Simulation summary

Br3ClHgNa2 (space group Cm) was studied in DFT-r2SCAN, where its min. optical phonon freq. at Γ (imag. as negative) equals 29.01 cm⁻¹, its ⟨ε∞⟩ equals 3.236 and its directionally averaged long-wavelength refractive index equals 1.799.